Calculated properties

Formula, Symmetry, Case, Functional, Remark, E_vac − E_VBM [eV]
CaCu2S2 (calcium copper sulfide), "P-3m1, No. 164", "(11-20) surface plane, film thickness 3.8 Å", LDA, -, 4.32
SnPbSSe, "R-3m, No. 166", "(10-10) surface plane, film thickness 6.0 Å", rSCAN, -, 5.03
InAlCl6 (indium aluminum chloride), -, "Se dopant on a Cl site in a sheet, sublattice concentration 1/24", r2SCAN+D3(BJ)-ATM, doubtful, 7.60
Sr4SbTe2Cl, "I4/mmm, No. 139", "(100) surface plane, film thickness 13.0 Å", PBEsol+D3(BJ), -, 3.45
In6N3PAs2, "P31m, No. 157", "(10-10) surface plane, film thickness 11.5 Å", HSE06, -, 4.98
Cs2CdGeTe4, I-42m, "(100) surface, 4.5 Å film", WC, -, 4.90
Al5P4Sb, "Cm, No. 8", "(010) surface plane, film thickness 7.9 Å", HSE12s, -, 6.00
LaBrI2, -, two-dimensional crystal, PBEsol, -, 6.15
Sb2SSe2, "R3m, No. 160", "two-dimensional crystal, 1-layer", r2SCAN+D3(BJ), doubtful, 5.97
BaMgH4 (barium magnesium hydride), "Cmcm, No. 63", "(110) surface plane, film thickness 3.9 Å", HSE06, -, 5.23
Ca3Al2O6 (calcium aluminum oxide), "I4/mmm, No. 139", "(101) surface plane, film thickness 3.6 Å", vdW-DF3-opt1, -, 5.72
TiSnS4 (titanium tin sulfide), "P2_1/c, No. 14", "(001) surface plane, film thickness 12.2 Å", OFR2, -, 5.36
BiAgOSe, "P4/nmm, No. 129", "(101) surface plane, film thickness 11.0 Å", r2SCAN, -, 5.05
AlB2P2As, "I-4m2, No. 119", "(100) surface plane, film thickness 3.4 Å", PBEsol, -, 4.85
monoclinic NaSbS2, C2/c, "(001) surface, 11.3 Å film", LDA, -, 5.00
beta-Ni2P2O7, -, "(110) surface plane, film thickness 14.9 Å", r2SCAN, not the ground state, 7.00